Simulation summary

1. gadolinium iron borate [R32]: DFT (PBEsol) incompressibility 169 GPa